## non-crystalline Ga-Zn oxide of metal composition Ga:Zn = 1:1, O atom (of a hydroxyl; neighbours Ga at 1.86 Å (which has 4 O), Zn at 2.02 Å (4 O); H at 0.986 Å; 0.99 Å from the defect) at interstitial H (charge +1; as a hydroxyl; nearest metals Ga at 2.3 Å, Ga at 2.3 Å, Zn at 2.4 Å, Ga at 2.7 Å and Zn at 3.0 Å), convolved with a 1 eV broadening function, energies calibrated on the observed peak of ZnO
LAK with a full core hole on r2SCAN geometries results
remark: such values missed their lab check; a learned potential made the glass; includes a lasting rearrangement of the glass
O K-edge onset energy (σ = 0.25 Mb): 533.87 eV
O K-edge absorption centroid position in the 528–548 eV window: 539.50 eV
photon energy of the 1st of 2 absorption maxima at the oxygen K edge: 536.9 eV
O K-edge photoabsorption peak location (no. 2 of 2): 538.8 eV

## non-crystalline In-Ga oxide of metal composition In:Ga = 3:1, O atom (bonded to 3 In and 1 Ga; 3.64 Å from the defect) at an O vacancy (charge +2; the missing O was bonded to 3 In; nearest metals In at 2.2 Å, In at 2.3 Å, In at 2.4 Å, Ga at 3.6 Å and Ga at 3.8 Å)
HSE06 on r2SCAN geometries results
remark: such values missed their lab check; a learned potential made the glass; includes a lasting rearrangement of the glass
nuclear quadrupole coupling constant C_Q of ¹⁷O: 3.03 MHz